{"compound": "gas-phase dissociative electron attachment e⁻ + WCl5(SMe2) → WCl4(SMe2) + Cl⁻", "method": "ωB97M-V//ωB97X-D3(BJ)", "remark": "not checked against measurements", "thermochemical threshold energy at 0 K [eV]": -1.10}
{"compound": "Ruddlesden-Popper Sr3Ti2O7 supercell (2 f.u.) in which Hf replaces 1 of the Ti atoms", "system": "stress-free, space group C2, the ideal Ruddlesden-Popper cell's axes a ≤ b", "method": "GGA-PBEsol", "remark": "not checked against measurements; its symmetry isn't settled", "lattice constant a [Å]": 3.918, "lattice constant b [Å]": 3.918, "lattice constant c [Å]": 20.544, "volume per formula unit [Å³]": 157.68, "mean bond angle at the anions that join octahedra [degrees]": 171.2}